Simulation summary

Formula & Symmetry & Method & Remark & Result \\
\hline
R-3 MgPdF6(0001) on P63/mmc MoSe2(0001) & - & r2SCAN+rVV10 with HSE06 band edges & - & valence band discontinuity ΔE_v (positive if higher in the film) -3.50 eV; conduction band discontinuity ΔE_c (positive if higher in the film) -0.661 eV \\
Fm-3m HfN(100)/R-3m Sr2NI(10-11) & - & r2SCAN+rVV10 & - & shortest interfacial contact distance 2.98 Å; dipole potential step across the interface -0.807 eV \\
Pnma NiGe(001)/Im-3m W(110) & - & r2SCAN+rVV10 & - & work of separation per unit area 3.76 J/m2; shortest interfacial contact distance 2.49 Å; contact potential V_c -0.384 eV \\
P4_2/mnm SnO2(110) with an I4/mmm Na2HgO2(001) overlayer, lattice match 2 & - & r2SCAN+rVV10 with HSE06 band edges & - & valence band discontinuity ΔE_v (positive if higher in the film) 2.30 eV; conduction band discontinuity ΔE_c (positive if higher in the film) 2.24 eV \\
R-3m KTbS2(10-11) with a Cc Cu2GeS3(010) overlayer & - & r2SCAN+rVV10 with HSE06 band edges & 4f levels left out & valence band discontinuity ΔE_v (positive if higher in the film) 1.29 eV; conduction band discontinuity ΔE_c (positive if higher in the film) -0.617 eV \\
Zr4Co2In5 & P2/m & DFT-r2SCAN & - & net magnetization 0.00 μB/atom \\
HfNBr bilayer (space group No. 59) & - & r2SCAN+rVV10 & - & separation energy per unit area 0.228 J/m2; shear stiffness K_s 16.3 GPa/nm; vertical gap between the layers' outermost atomic centres 2.79 Å \\
Pnma Sb2Se3(101)/Fm-3m CaSe(100), lattice match 2 & - & r2SCAN+rVV10 & - & work of separation per unit area 0.373 J/m2; shortest interfacial contact distance 3.04 Å; dipole potential step across the interface 0.435 eV \\
I-42m Cu2CdSiTe4(001) with a F-43m CdSe(100) overlayer & - & r2SCAN+rVV10 with HSE06 band edges & - & valence band discontinuity ΔE_v (positive if higher in the film) -0.423 eV; conduction band discontinuity ΔE_c (positive if higher in the film) -0.172 eV \\
I-4 Ni3P(110)/Pm-3m LuMg(110) & - & r2SCAN+rVV10 & - & work of separation per unit area 3.27 J/m2; shortest interfacial contact distance 2.55 Å; contact potential V_c 0.979 eV \\
P6_3/mmc BN(0001) with a Fm-3m NaBr(100) overlayer & - & r2SCAN+rVV10 with HSE06 band edges & - & valence band discontinuity ΔE_v (positive if higher in the film) -0.0545 eV; conduction band discontinuity ΔE_c (positive if higher in the film) -0.234 eV \\
P-3m1 La2O3(0001)/F-43m InSb(100) & - & r2SCAN+rVV10 & - & work of separation per unit area 0.495 J/m2; shortest interfacial contact distance 2.20 Å; dipole potential step across the interface -0.900 eV \\
P6/mmm BaAg5(10-10) on C2/m Ga2O3(100) & - & r2SCAN+rVV10 & - & shortest interfacial contact distance 2.63 Å; dipole potential step across the interface -1.34 eV \\
P6_3/mmc Zn(0001)/Fm-3m K2Te(111) Schottky contact & - & r2SCAN+rVV10 with HSE06 band edges & this method failed a lab check: a barrier's change between two metals on one substrate & Schottky barrier height for electrons 1.04 eV; Schottky barrier height for holes 1.74 eV \\
P6/mmm BaAg5(0001)/Pm-3m CuAu3(111) & - & r2SCAN+rVV10 & - & work of separation per unit area 2.36 J/m2; shortest interfacial contact distance 2.79 Å; contact potential V_c -0.949 eV \\
Si/Si0.875Ge0.125 on Si(110) & - & HSE06 with spin–orbit coupling & - & conduction band discontinuity ΔE_c (positive if higher in the second layer) 0.0326 eV; valence band discontinuity ΔE_v (positive if higher in the first layer) -0.139 eV; calculated E_g(first layer) 1.12 eV; calculated E_g(second layer) 1.02 eV \\